Task: estimate the r²SCAN result for Sr8Mn2FeN8 (C2/m).
Answer: formation energy from the elements -0.9 eV atom⁻¹

Q: What does r2SCAN+U give for GaV3O8 (gallium vanadium oxide) (#8)?
A: The formation energy from the elements is -2.3 eV atom⁻¹.

Task: estimate the r²SCAN result for ZnIn2SnO6 (zinc indium tin oxide) (#73).
Answer: formation energy from the elements -1.8 eV atom⁻¹

Task: estimate the r²SCAN result for Pt2Bi3As (platinum bismuth arsenide) (#6) (treated as non-magnetic).
Answer: formation energy from the elements -0.3 eV atom⁻¹

Q: What does HSEsol give for MgBe7Sn8Sb16 (magnesium beryllium tin antimonide) (#82)?
A: The formation energy from the elements is 0.0 eV atom⁻¹.

Task: estimate the r²SCAN result for Zn2GeO4 (Pnma).
Answer: formation energy from the elements -1.7 eV atom⁻¹

Q: What does r²SCAN give for Ba4Zr3TiO12 (barium zirconium titanium oxide) (#229)?
A: The formation energy from the elements is -3.5 eV atom⁻¹.

Task: estimate the r2SCANh result for RbTlSe3 (rubidium thallium selenide) (#36).
Answer: formation energy from the elements -0.6 eV atom⁻¹

Q: What does r2SCAN+rVV10 give for cubic barium zirconate (#221)?
A: The formation energy from the elements is -3.7 eV atom⁻¹.
As measured, it has a formation enthalpy of -423.2 kcal/mol (298 K).

Q: What does r²SCAN give for TaWB (Fmmm)?
A: The formation energy from the elements is -0.5 eV atom⁻¹.

Task: estimate the HSEsol result for InAl2N3 (indium aluminum nitride) (#36).
Answer: formation energy from the elements -1.1 eV atom⁻¹

Task: estimate the r²SCAN result for SrWN3 (strontium tungsten nitride) (#1).
Answer: formation energy from the elements -0.8 eV atom⁻¹

Task: estimate the r2SCAN+D4 result for LuAl7C32N16H32Br24 (#5).
Answer: formation energy from the elements -0.4 eV atom⁻¹

Q: What does GGA-PBEsol give for ScVGe (scandium vanadium germanide) (#139)?
A: The formation energy from the elements is -0.6 eV atom⁻¹.

Task: estimate the r²SCAN result for the Ti-V-Mo compound Ti2VMo2 (#166).
Answer: formation energy from the elements -0.1 eV atom⁻¹

Task: estimate the r²SCAN result for the Pt-Tl compound Pt3Tl2 (#194).
Answer: formation energy from the elements -0.2 eV atom⁻¹

Task: estimate the r2SCAN+rVV10 result for the Ba-Cu-Ga compound BaCuGa2 (#63).
Answer: formation energy from the elements -0.4 eV atom⁻¹

Q: What does r2SCAN+rVV10 give for Sc5HfN5 (C2/m)?
A: The formation energy from the elements is -2.0 eV atom⁻¹.

Task: estimate the r²SCAN result for the Tm-In compound Tm5In3 (#193).
Answer: formation energy from the elements -0.5 eV atom⁻¹

Q: What does r²SCAN give for Cu2HgSnTe2Se2 (#42)?
A: The formation energy from the elements is -0.2 eV atom⁻¹.

Q: What does r2SCAN+U give for Li3CoMn2O6 (C2)?
A: The formation energy from the elements is -2.0 eV atom⁻¹.

Q: What does r²SCAN give for the Hf-Mn-In compound Hf4Mn2In5 (#10)?
A: The formation energy from the elements is -0.2 eV atom⁻¹.

Q: What does r2SCAN+rVV10 give for ordered SrTe0.5S0.5 (#166)?
A: The formation energy from the elements is -2.2 eV atom⁻¹.

Q: What does HSE give for orthorhombic Cu8SiSe6?
A: The formation energy from the elements is -0.3 eV atom⁻¹.